With rev-vdW-DF2, we obtain for CCHC(ads) on Ni(111) a nearest surface Ni distance from adsorbate C of 1.84 Å, an intra-adsorbate C–C bond length of 1.43 Å and a d_C–H of the adsorbed species of 1.10 Å.
With rev-vdW-DF2, we obtain for Al/Ni-terminated NiAl(110) with adsorbed CH$_{2}$NH$_{2}$ a nearest surface Ni distance from adsorbate C of 2.02 Å, a nearest surface Al distance from adsorbate N of 2.02 Å, a d_C–H of the adsorbed species of 1.10 Å, a d_C–N of the adsorbed species of 1.51 Å and a d_N–H of the adsorbed species of 1.03 Å.